Q: What does DFT-r2SCAN give for an In atom (bonded to 5 O; 3.97 Å from the defect) at interstitial H (charge -1; as H on metal; nearest metals Zn at 1.6 Å, Zn at 1.7 Å, Ga at 2.7 Å, Zn at 3.1 Å and In at 3.1 Å) in amorphous InGaZnO4 of low density (5.24 g/cm³) (remark: not checked against measurements; a learned potential made the glass; usually not the lowest form at this charge; without the cell's charged background, about 0.2 eV higher per unit of positive charge; with the core hole its sign may differ)?
A: The initial-state chemical shift of the In 1s binding energy from its mean in the defect-free film is 0.00 eV and the initial-state In 1s core-level binding energy shift relative to the same atom in the defect-free structure is -0.03 eV.